HISS predicts that the (110) surface of FeF2 in C2/m (9.2 Å film) (remark: not the ground state; doubtful: this k-mesh is coarse for a metal) has an electron affinity χ of 2.11 eV.
r2SCAN gives a film, in (100) orientation, of Ni4Pt2Co3 (about 11 Å thick (on the ordered crystal's own axes), with Fe for the outermost Ni) a magnetic moment of 1.28 μ_B/atom.
rev-vdW-DF2 predicts that Cl substituting for Se in TaW3S6Se2 in Pmm2 (1 in 4) has an electronic DOS in a window of about ±0.4 eV centered on the Fermi energy of 0.176 states/eV per atom.
r2SCAN predicts that VCu3Se3S in R3m has a cell volume per atom of 21.1 A^3/atom.
r2SCAN predicts that a Cl substitutional on Br (4-fold site) in SnTlBr3 in Cmcm (1 in 18) has an energy of substitution of -0.33 eV.
r2SCAN+SOC gives a Ga substitutional on Sn in SnCu4Au in F-43m (1 in 4) (remark: doubtful) an energy of substitution of -0.06 eV.
Experiment gives Ge0.6Si0.4 (alloy, amorphous) an optical gap of 1.41 eV (film, hydrogenated alloy). PBEsol gives ordered Ge0.6Si0.4 in I41/amd a calculated band gap of 0.30 eV.
r2SCAN+SOC predicts that ScAlGe in P4/nmm has a formation energy from the elements of -0.56 eV per atom.